Relaxed structures from a DFT study of interstitial Zn at the Frank partial of vacancy type in Si (Fd-3m)

They can include metastable forms and reference structures, such as a clean host or a free molecule. Learned potentials proposed many of the starting structures, and made any amorphous part.

The defect in the dipole's cell (Si616Zn), relaxed in r2SCAN:
617
Lattice="21.269 -20.057 -2.2998 19.0102 20.057 1.6686 0 0 15.3992" pbc="T T T"
Si 31.855 -7.046 -0.564
Si 34.031 -6.035 -0.595
Si 34.047 -3.637 -0.623
Si 29.637 -3.166 -0.608
Si 36.284 -2.783 -0.628
Si 22.991 -13.401 -0.361
Si 23.014 -11.056 -0.364
Si 29.712 -10.597 -0.446
Si 25.236 -10.2 -0.392
Si 25.257 -7.857 -0.39
Si 20.733 -7.303 -0.356
Si 27.431 -6.883 -0.429
Si 27.553 -4.525 -0.412
Si 22.926 -4.225 -0.359
Si 18.596 -1.136 -0.359
Si 18.442 -17.278 -0.344
Si 20.713 -16.53 -0.35
Si 20.738 -14.182 -0.342
Si 16.189 -13.32 -0.306
Si 16.2 -10.958 -0.297
Si 18.481 -10.343 -0.33
Si 18.494 -8.024 -0.336
Si 14.018 -6.881 -0.294
Si 20.725 -4.997 -0.349
Si 14.036 -4.547 -0.328
Si 16.342 -4.17 -0.341
Si 22.729 -1.947 -0.281
Si 11.76 -9.715 -0.198
Si 11.729 -7.327 -0.165
Si 24.83 -1.114 -0.197
Si 7.36 -6.055 -0.087
Si 24.848 1.153 -0.125
Si 7.394 -3.637 -0.045
Si 9.663 -2.887 -0.049
Si 2.824 -0.383 0.04
Si 27.126 1.377 0.028
Zn 27.724 -1.81 0.087
Si 7.315 0.438 0.129
Si 9.55 -0.348 0.241
Si 30.759 0.372 1.066
Si 32.986 -0.417 1.196
Si 30.758 -3.902 1.327
Si 32.922 -2.854 1.304
Si 13.178 -1.367 1.279
Si 39.708 -0.38 1.299
Si 37.462 0.396 1.273
Si 30.716 -6.322 1.361
Si 15.456 -1.137 1.438
Si 30.63 2.911 1.356
Si 32.896 3.664 1.36
Si 32.925 6.08 1.402
Si 26.37 -13.264 1.538
Si 26.395 -10.891 1.527
Si 28.574 -9.889 1.488
Si 28.61 -7.506 1.479
Si 24.11 -7.165 1.54
Si 26.296 -3.888 1.526
Si 15.43 1.128 1.534
Si 28.556 7.353 1.479
Si 28.523 9.74 1.513
Si 21.865 -17.29 1.573
Si 24.123 -16.494 1.567
Si 17.32 -14.124 1.611
Si 24.142 -14.132 1.561
Si 19.596 -13.427 1.588
Si 19.619 -11.089 1.591
Si 21.871 -10.327 1.565
Si 15.109 -10.095 1.637
Si 21.885 -7.996 1.566
Si 15.106 -7.751 1.626
Si 17.395 -7.243 1.593
Si 17.418 -4.945 1.585
Si 24.109 -4.839 1.553
Si 19.637 -4.229 1.581
Si 12.966 -3.655 1.595
Si 19.602 -1.923 1.579
Si 21.743 -1.15 1.644
Si 17.538 1.95 1.61
Si 26.252 4.568 1.648
Si 26.268 6.903 1.611
Si 21.8 10.357 1.649
Si 24.082 10.979 1.614
Si 24.095 13.34 1.622
Si 12.836 -10.646 1.709
Si 21.706 1.151 1.687
Si 17.358 4.229 1.682
Si 23.948 4.183 1.667
Si 12.774 4.425 1.74
Si 19.558 5.006 1.673
Si 19.547 7.312 1.677
Si 14.99 7.811 1.714
Si 21.786 8.038 1.656
Si 15.02 10.171 1.714
Si 17.249 11.044 1.685
Si 17.279 13.397 1.679
Si 19.536 14.186 1.66
Si 19.566 16.537 1.665
Si 21.84 17.29 1.658
Si 8.414 -6.999 1.821
Si 10.658 -6.37 1.784
Si 10.663 -3.952 1.835
Si 25.963 -1.581 1.799
Si 23.853 1.91 1.788
Si 12.8 6.803 1.754
Si 10.559 10.604 1.764
Si 3.979 -3.554 1.908
Si 6.25 -2.804 1.897
Si 3.998 2.798 1.942
Si 10.694 3.147 1.932
Si 6.232 3.658 1.934
Si 6.241 6.052 1.909
Si 8.418 7.056 1.877
Si 6.199 -0.391 2.028
Si 27.639 0.142 2.049
Si 3.962 0.405 1.977
Si 10.568 0.681 2.223
Si 29.698 -0.661 2.918
Si 12.606 -0.118 3.147
Si 34.098 0.411 3.142
Si 34.052 -3.647 3.232
Si 29.584 -3.135 3.219
Si 36.287 -2.786 3.225
Si 36.329 -0.393 3.189
Si 31.855 -7.049 3.288
Si 34.033 -6.043 3.257
Si 34.037 2.824 3.268
Si 36.305 3.57 3.257
Si 29.625 3.974 3.325
Si 31.87 7.023 3.344
Si 29.713 -10.6 3.405
Si 27.474 -6.793 3.41
Si 27.509 -4.413 3.428
Si 16.449 -1.901 3.385
Si 29.626 6.393 3.378
Si 18.445 -17.276 3.506
Si 20.717 -16.525 3.5
Si 20.744 -14.175 3.507
Si 22.999 -13.387 3.488
Si 16.186 -13.322 3.544
Si 23.028 -11.035 3.485
Si 18.48 -10.343 3.521
Si 25.256 -10.164 3.456
Si 18.493 -8.025 3.516
Si 25.287 -7.805 3.456
Si 20.732 -7.303 3.497
Si 20.729 -4.995 3.502
Si 14.036 -4.547 3.522
Si 16.341 -4.17 3.509
Si 22.933 -4.226 3.494
Si 18.59 -1.136 3.494
Si 18.545 1.164 3.538
Si 14.222 1.585 3.454
Si 25.177 7.771 3.542
Si 25.173 10.116 3.53
Si 27.446 10.67 3.456
Si 16.198 -10.96 3.554
Si 14.018 -6.881 3.556
Si 22.726 -1.949 3.577
Si 20.688 1.936 3.601
Si 27.319 3.69 3.58
Si 13.974 3.871 3.64
Si 20.652 4.242 3.595
Si 16.163 4.822 3.617
Si 22.869 4.96 3.59
Si 16.158 7.15 3.632
Si 22.889 7.259 3.578
Si 18.385 7.996 3.607
Si 18.402 10.328 3.605
Si 13.877 10.893 3.642
Si 20.656 11.098 3.579
Si 13.903 13.271 3.628
Si 20.682 13.437 3.58
Si 16.133 14.139 3.606
Si 22.96 14.14 3.555
Si 16.157 16.503 3.597
Si 18.416 17.3 3.592
Si 11.76 -9.715 3.651
Si 11.729 -7.327 3.684
Si 24.814 -1.099 3.747
Si 11.664 7.498 3.69
Si 11.698 9.889 3.683
Si 7.359 -6.054 3.762
Si 7.394 -3.636 3.804
Si 9.664 -2.887 3.801
Si 24.835 1.166 3.75
Si 9.56 6.325 3.801
Si 2.824 -0.383 3.89
Si 0.577 0.39 3.864
Si 27.111 1.406 3.924
Si 7.369 2.874 3.862
Si 9.549 3.894 3.851
Si 7.316 0.438 3.978
Si 9.55 -0.348 4.091
Si 30.732 0.367 4.906
Si 32.969 -0.422 5.03
Si 32.913 -2.859 5.15
Si 13.179 -1.367 5.13
Si 37.466 0.396 5.125
Si 30.716 -6.31 5.213
Si 30.729 -3.877 5.159
Si 39.711 -0.381 5.151
Si 30.622 2.907 5.207
Si 32.891 3.657 5.208
Si 28.575 -9.876 5.333
Si 28.611 -7.483 5.325
Si 15.457 -1.137 5.291
Si 32.922 6.076 5.252
Si 28.555 7.353 5.329
Si 21.868 -17.288 5.422
Si 24.125 -16.49 5.416
Si 24.145 -14.127 5.41
Si 19.599 -13.423 5.437
Si 26.372 -13.257 5.387
Si 19.625 -11.084 5.44
Si 26.398 -10.88 5.375
Si 21.879 -10.317 5.415
Si 21.898 -7.984 5.416
Si 17.394 -7.243 5.444
Si 24.125 -7.14 5.391
Si 17.418 -4.946 5.435
Si 24.128 -4.812 5.41
Si 19.636 -4.229 5.431
Si 26.318 -3.863 5.385
Si 12.967 -3.655 5.446
Si 19.595 -1.923 5.432
Si 15.432 1.128 5.383
Si 28.523 9.74 5.363
Si 17.322 -14.123 5.46
Si 15.109 -10.095 5.487
Si 15.105 -7.751 5.476
Si 21.735 -1.152 5.499
Si 21.694 1.15 5.538
Si 17.54 1.95 5.46
Si 17.358 4.229 5.532
Si 23.944 4.194 5.521
Si 26.249 4.577 5.503
Si 19.558 5.005 5.524
Si 26.265 6.909 5.465
Si 19.547 7.312 5.527
Si 21.787 8.038 5.506
Si 21.8 10.357 5.498
Si 17.249 11.044 5.534
Si 24.081 10.979 5.463
Si 24.095 13.341 5.472
Si 17.278 13.397 5.528
Si 19.535 14.186 5.509
Si 19.566 16.536 5.515
Si 21.84 17.29 5.508
Si 12.835 -10.646 5.558
Si 10.658 -6.369 5.634
Si 26.081 -1.578 5.616
Si 23.831 1.926 5.65
Si 12.774 4.425 5.59
Si 12.8 6.804 5.603
Si 14.99 7.812 5.564
Si 15.02 10.172 5.562
Si 10.56 10.602 5.616
Si 8.414 -6.997 5.67
Si 10.663 -3.951 5.684
Si 6.25 -2.804 5.747
Si 8.419 7.053 5.729
Si 3.98 -3.554 5.757
Si 3.964 0.405 5.827
Si 3.999 2.798 5.792
Si 10.694 3.148 5.782
Si 6.233 3.658 5.784
Si 6.242 6.051 5.76
Si 6.2 -0.391 5.877
Si 27.686 0.138 5.888
Si 10.567 0.682 6.073
Si 29.729 -0.662 6.783
Si 36.323 -0.391 7.034
Si 12.605 -0.117 6.996
Si 34.086 0.407 6.982
Si 31.855 -7.042 7.14
Si 34.034 -6.041 7.108
Si 34.047 -3.645 7.08
Si 29.593 -3.13 7.083
Si 36.284 -2.786 7.072
Si 34.035 2.822 7.115
Si 36.306 3.57 7.105
Si 16.452 -1.9 7.238
Si 29.625 3.975 7.174
Si 29.625 6.395 7.228
Si 31.869 7.023 7.193
Si 20.719 -16.522 7.349
Si 23.001 -13.383 7.338
Si 23.031 -11.031 7.334
Si 29.713 -10.59 7.253
Si 25.259 -10.159 7.306
Si 25.292 -7.799 7.308
Si 20.737 -7.299 7.345
Si 27.482 -6.792 7.267
Si 27.517 -4.413 7.286
Si 22.933 -4.218 7.345
Si 14.222 1.585 7.303
Si 27.445 10.673 7.305
Si 18.447 -17.275 7.354
Si 20.746 -14.172 7.356
Si 16.189 -13.319 7.393
Si 16.201 -10.957 7.403
Si 18.483 -10.34 7.37
Si 18.497 -8.022 7.364
Si 14.018 -6.88 7.406
Si 20.732 -4.992 7.352
Si 14.037 -4.546 7.372
Si 16.343 -4.17 7.36
Si 22.753 -1.939 7.422
Si 18.594 -1.136 7.35
Si 18.541 1.164 7.391
Si 27.322 3.68 7.426
Si 20.652 4.241 7.447
Si 22.868 4.964 7.446
Si 22.887 7.262 7.431
Si 25.175 7.777 7.394
Si 25.172 10.12 7.381
Si 20.656 11.098 7.429
Si 20.682 13.437 7.43
Si 22.96 14.14 7.405
Si 16.16 16.501 7.449
Si 18.418 17.299 7.443
Si 11.76 -9.713 7.5
Si 11.729 -7.326 7.534
Si 24.859 -1.113 7.519
Si 20.684 1.934 7.456
Si 13.974 3.871 7.49
Si 16.162 4.823 7.466
Si 16.157 7.151 7.481
Si 11.666 7.497 7.541
Si 18.385 7.996 7.456
Si 11.7 9.888 7.535
Si 18.401 10.329 7.455
Si 13.879 10.891 7.494
Si 13.905 13.268 7.48
Si 16.134 14.138 7.457
Si 7.359 -6.054 7.612
Si 24.834 1.153 7.591
Si 7.394 -3.637 7.655
Si 9.663 -2.887 7.651
Si 2.827 -0.383 7.739
Si 0.582 0.392 7.713
Si 27.111 1.392 7.747
Si 7.369 2.874 7.713
Si 9.55 3.893 7.702
Si 9.561 6.324 7.652
Si 7.315 0.438 7.829
Si 9.55 -0.348 7.941
Si 30.745 0.373 8.76
Si 32.978 -0.418 8.884
Si 30.736 -3.874 9.018
Si 32.917 -2.856 9.003
Si 13.175 -1.366 8.979
Si 39.713 -0.379 8.996
Si 37.469 0.398 8.968
Si 30.718 -6.308 9.07
Si 15.453 -1.137 9.139
Si 30.627 2.914 9.055
Si 32.895 3.661 9.056
Si 32.925 6.079 9.101
Si 26.372 -13.255 9.237
Si 26.398 -10.879 9.226
Si 28.577 -9.875 9.186
Si 28.614 -7.484 9.182
Si 24.126 -7.139 9.241
Si 26.319 -3.86 9.237
Si 15.428 1.129 9.234
Si 28.553 7.361 9.174
Si 28.522 9.746 9.21
Si 21.867 -17.287 9.272
Si 24.124 -16.489 9.266
Si 17.326 -14.118 9.309
Si 24.145 -14.126 9.26
Si 19.602 -13.42 9.286
Si 19.627 -11.081 9.289
Si 21.88 -10.315 9.264
Si 15.112 -10.091 9.335
Si 21.899 -7.983 9.265
Si 15.108 -7.748 9.325
Si 17.397 -7.241 9.292
Si 17.422 -4.943 9.285
Si 24.13 -4.811 9.259
Si 19.641 -4.228 9.283
Si 12.966 -3.655 9.295
Si 19.615 -1.922 9.282
Si 21.761 -1.153 9.35
Si 17.536 1.951 9.31
Si 26.251 4.576 9.347
Si 26.265 6.909 9.311
Si 21.8 10.359 9.349
Si 24.081 10.98 9.314
Si 24.095 13.341 9.322
Si 12.838 -10.642 9.407
Si 26.086 -1.572 9.434
Si 21.698 1.148 9.39
Si 17.357 4.23 9.382
Si 23.948 4.185 9.37
Si 12.775 4.424 9.44
Si 19.558 5.006 9.374
Si 19.547 7.313 9.377
Si 14.991 7.811 9.415
Si 21.785 8.04 9.358
Si 15.02 10.171 9.414
Si 17.25 11.044 9.385
Si 17.278 13.396 9.38
Si 19.535 14.186 9.36
Si 19.567 16.536 9.365
Si 21.841 17.29 9.358
Si 8.414 -6.998 9.521
Si 10.658 -6.37 9.484
Si 10.662 -3.952 9.534
Si 23.839 1.913 9.496
Si 12.801 6.802 9.453
Si 10.562 10.607 9.465
Si 3.98 -3.554 9.608
Si 6.25 -2.804 9.597
Si 3.999 2.8 9.642
Si 10.694 3.146 9.632
Si 6.234 3.661 9.634
Si 6.243 6.056 9.609
Si 8.419 7.06 9.577
Si 6.199 -0.391 9.728
Si 27.694 0.143 9.722
Si 3.963 0.406 9.677
Si 10.567 0.681 9.923
Si 29.735 -0.639 10.636
Si 12.605 -0.118 10.847
Si 34.107 0.417 10.826
Si 34.048 -3.639 10.935
Si 29.594 -3.117 10.936
Si 36.286 -2.784 10.923
Si 36.335 -0.39 10.881
Si 31.853 -7.047 10.995
Si 34.031 -6.038 10.962
Si 34.044 2.83 10.962
Si 36.312 3.575 10.953
Si 29.626 4.001 11.012
Si 31.872 7.029 11.042
Si 29.713 -10.597 11.103
Si 27.478 -6.79 11.122
Si 27.517 -4.41 11.139
Si 16.451 -1.901 11.083
Si 29.625 6.412 11.072
Si 18.445 -17.274 11.204
Si 20.718 -16.523 11.199
Si 20.745 -14.173 11.206
Si 23 -13.385 11.188
Si 16.197 -13.31 11.242
Si 23.029 -11.033 11.184
Si 18.486 -10.337 11.219
Si 25.257 -10.161 11.157
Si 18.499 -8.019 11.214
Si 25.29 -7.801 11.159
Si 20.738 -7.298 11.194
Si 20.737 -4.991 11.204
Si 14.035 -4.547 11.221
Si 16.341 -4.17 11.208
Si 22.943 -4.222 11.2
Si 18.592 -1.136 11.19
Si 18.541 1.164 11.239
Si 14.221 1.585 11.154
Si 25.177 7.772 11.244
Si 25.173 10.116 11.231
Si 27.446 10.671 11.156
Si 16.205 -10.951 11.252
Si 14.018 -6.881 11.255
Si 22.778 -1.941 11.278
Si 20.683 1.935 11.303
Si 27.325 3.69 11.271
Si 13.973 3.871 11.34
Si 20.652 4.241 11.295
Si 16.162 4.823 11.317
Si 22.87 4.961 11.292
Si 16.158 7.15 11.332
Si 22.888 7.259 11.279
Si 18.385 7.996 11.307
Si 18.402 10.329 11.305
Si 13.878 10.892 11.344
Si 20.656 11.098 11.28
Si 13.902 13.271 11.333
Si 20.682 13.437 11.28
Si 16.133 14.139 11.308
Si 22.96 14.14 11.256
Si 16.158 16.503 11.298
Si 18.417 17.3 11.291
Si 11.76 -9.715 11.351
Si 11.729 -7.327 11.384
Si 24.892 -1.12 11.359
Si 24.839 1.147 11.442
Si 11.665 7.498 11.39
Si 11.699 9.889 11.384
Si 7.359 -6.055 11.463
Si 7.394 -3.637 11.505
Si 9.663 -2.887 11.501
Si 9.549 3.894 11.55
Si 9.56 6.325 11.5
Si 2.824 -0.383 11.589
Si 0.577 0.393 11.564
Si 27.112 1.403 11.574
Si 7.369 2.874 11.561
Si 7.315 0.438 11.678
Si 9.55 -0.349 11.791
Si 30.791 0.48 12.557
Si 32.99 -0.396 12.721
Si 30.747 -3.885 12.85
Si 32.914 -2.834 12.85
Si 13.179 -1.367 12.829
Si 39.709 -0.379 12.849
Si 37.464 0.399 12.823
Si 30.698 -6.324 12.919
Si 30.649 2.966 12.884
Si 32.914 3.685 12.904
Si 28.571 -9.889 13.034
Si 28.603 -7.507 13.03
Si 15.457 -1.137 12.988
Si 32.935 6.094 12.951
Si 28.555 7.356 13.028
Si 21.865 -17.29 13.122
Si 24.122 -16.494 13.116
Si 24.141 -14.133 13.109
Si 19.599 -13.424 13.136
Si 26.368 -13.264 13.085
Si 19.623 -11.085 13.139
Si 26.392 -10.892 13.076
Si 21.876 -10.321 13.114
Si 21.894 -7.988 13.114
Si 17.396 -7.243 13.141
Si 24.12 -7.149 13.093
Si 17.417 -4.945 13.133
Si 24.136 -4.82 13.116
Si 19.636 -4.229 13.128
Si 26.334 -3.886 13.111
Si 12.967 -3.655 13.145
Si 19.605 -1.923 13.123
Si 15.43 1.128 13.084
Si 28.522 9.742 13.063
Si 17.323 -14.121 13.159
Si 15.11 -10.094 13.186
Si 15.106 -7.75 13.175
Si 21.747 -1.151 13.184
Si 21.695 1.149 13.237
Si 17.538 1.95 13.161
Si 17.358 4.229 13.232
Si 23.949 4.186 13.216
Si 26.254 4.568 13.2
Si 19.558 5.005 13.223
Si 26.267 6.903 13.163
Si 19.548 7.312 13.227
Si 21.787 8.038 13.207
Si 21.8 10.357 13.199
Si 17.249 11.045 13.234
Si 24.082 10.979 13.164
Si 24.095 13.34 13.172
Si 17.279 13.397 13.229
Si 19.535 14.187 13.209
Si 19.566 16.537 13.215
Si 21.839 17.291 13.207
Si 12.836 -10.644 13.258
Si 10.658 -6.37 13.334
Si 26.101 -1.58 13.311
Si 23.836 1.915 13.337
Si 12.774 4.425 13.289
Si 12.8 6.803 13.303
Si 14.99 7.811 13.264
Si 15.02 10.172 13.264
Si 10.562 10.605 13.316
Si 8.414 -6.999 13.371
Si 10.663 -3.952 13.384
Si 6.25 -2.804 13.447
Si 8.419 7.056 13.426
Si 3.979 -3.554 13.457
Si 27.76 0.151 13.549
Si 3.962 0.405 13.526
Si 3.998 2.798 13.491
Si 10.694 3.147 13.482
Si 6.233 3.659 13.483
Si 6.242 6.052 13.458
Si 6.199 -0.391 13.577
Si 10.568 0.681 13.773
Si 29.879 -0.629 14.414
Si 36.323 -0.389 14.735
Si 12.605 -0.118 14.696
Si 34.089 0.417 14.687
Si 34.038 2.832 14.816
Si 36.308 3.572 14.805
Si 16.453 -1.901 14.933
Si 29.63 3.979 14.873
Si 29.626 6.397 14.927
Si 31.871 7.025 14.893
Si 14.221 1.585 15.003
Si 27.446 10.67 15.006
Si 18.544 1.163 15.09
Si 27.328 3.674 15.126
Si 20.653 4.241 15.145
Si 22.871 4.959 15.141
Si 22.889 7.258 15.129
Si 25.177 7.772 15.093
Si 25.173 10.116 15.08
Si 20.656 11.098 15.128
Si 20.682 13.437 15.129
Si 22.96 14.14 15.105
Si 16.159 16.503 15.148
Si 18.417 17.3 15.142
Si 20.687 1.934 15.154
Si 13.973 3.871 15.19
Si 16.162 4.823 15.166
Si 16.158 7.15 15.181
Si 11.665 7.497 15.24
Si 18.385 7.996 15.156
Si 11.7 9.888 15.234
Si 18.402 10.329 15.154
Si 13.879 10.892 15.194
Si 13.905 13.27 15.181
Si 16.134 14.14 15.157
Si 0.578 0.391 15.414
Si 7.368 2.874 15.411
Si 9.549 3.894 15.4
Si 9.56 6.325 15.35
